DFT results

Q: What does r2SCAN give for monoclinic ZnGeO2 in Pc?
A: The calculated density is 4.85 g cm⁻³, the formation energy ΔE_cp relative to the most competing phases is 48 meV per atom and the cohesive energy is 4.24 eV/atom.

Task: estimate the the RPA on the bulk modulus (on r2SCAN's orbitals) result for orthorhombic NiCuCd2Zn2 in Amm2.
Answer: RPA bulk modulus 107 GPa

Task: estimate the r2SCAN result for Cr6Ga2GeCN2 in Cmcm.
Answer: calculated density 6.71 g cm⁻³, formation energy ΔE_cp relative to the most competing phases 36 meV per atom, cohesive energy 4.28 eV/atom and total DOS at the Fermi energy 0.42 per eV per atom

Task: estimate the r2SCAN+U+rVV10 result for trigonal MnSnVO6 in P-31c (remark: the magnetic order is undecided).
Answer: max. atomic moment 2.75 μ_B, saturation magnetization 0.45 T and lowest energy among non-FM spin configurations, referenced to FM 0.0 meV per magnetic atom

Q: What does r2SCAN+rVV10 give for a (001)-oriented surface of monoclinic C3N in C2/m?
A: The electron work function is 3.05 eV.

Q: What does r2SCAN give for a (102)-oriented surface of orthorhombic LiScO2 in Pnma?
A: The surface formation energy is 1.20 J m⁻².

Task: estimate the r2SCAN result for orthorhombic Zr2MoN3 in Cmcm.
Answer: bulk modulus 285 GPa

Q: What does r2SCAN give for cubic WCu in Fd-3m?
A: The formation energy per atom is 0.56 eV/atom.